First-principles data

- SiC (P63mc), B on C's site at the double Shockley stacking fault (6,2) on (0001), 4H polytype, Zhdanov numbers counted towards the Si face, charge -1: r2SCAN (VASP) Bader charge of B (on the site nearest the fault plane) -2.6 e, shortest B-Si distance (on the site nearest the fault plane) 1.904 Å, displacement of B off its site (on the site nearest the fault plane) 0.00 Å, Bader charge of B (far from the fault) -2.6 e, shortest B-Si distance (far from the fault) 1.905 Å, displacement of B off its site (far from the fault) 0.01 Å
- cubic boron nitride, complex of O replacing N and a missing B atom, net charge -2 e: DFT-r2SCAN Bader charge of B (mean over 3 atoms 1.9 Å from the defect's centre) 2.24 e, Bader charge of N (mean over 3 atoms 2.1 Å from the defect's centre) -2.20 e, Bader charge of B (mean over 4 atoms 2.7 Å from the defect's centre) 2.20 e, Bader charge of N (mean over 3 atoms 3.2 Å from the defect's centre) -2.20 e, Bader charge of B (mean over 3 atoms 3.2 Å from the defect's centre) 2.20 e
- bare Si(100) slab with p(2×2) dimer buckling, B atom (bonded to 3 H, and to 2 Si of the surface) of intact adsorbed BH3, adsorption density 0.85 nm⁻²: r2SCAN on r2SCAN+rVV10 geometries (remark: partly dissociated, with a bond stretched by over 18%) Bader charge of B (ground state) 0.87 e, Bader charge of B (with the core hole, counting its charge) -0.71 e, adsorbate's gain of Bader electrons with the core hole (which overstates the charge transfer) 0.80